With MS1, we obtain for ordered Mo0.5W0.5N2 (Pmm2) an alloy formation enthalpy from the P-6m2 parent compounds MoN2 and WN2 of -2.295 meV/atom.